* H₃O⁺-promoted acid hydrolysis of the B–O bond of the B(OH)₂–OSi(OH)₃ cluster in water (model of borosilicate glass), no further explicit waters, etchant at 1 mol/L, associative path: DLPNO-CCSD(T)/CBS//B3LYP-D4 plus ωB97M-V/SMD solvation (remark: this method missed its lab check; with so few waters the separated reactants lie too high, so the etchant seems too reactive) Gibbs energy barrier at 25 °C (largest rise from the reactants or any minimum reached first) 80.1 kJ/mol, log10 of the Eyring rate per bond in s⁻¹ (25 °C, 1 mol/L of etchant) -1.2
* aqueous cleavage of the Ge-Ge bond of Ge(GeH3)(OH)2-GeH3 (a cluster model of germanium) by F⁻ with NH4⁺, microsolvated by 3 additional H2O, c(preassociated etchant) = 1 mol/L, associative path: PBE0-D3(BJ)/SMD//B3LYP-D4 (remark: this method missed its lab check; ωB97M-V's barriers for Ge and SiGe are far above those from measured etch rates) Gibbs energy barrier at 25 °C (largest rise from the reactants or any minimum reached first) 111.1 kJ/mol, log10 of the Eyring rate per bond in s⁻¹ (25 °C, 1 mol/L of preassociated etchant) -6.7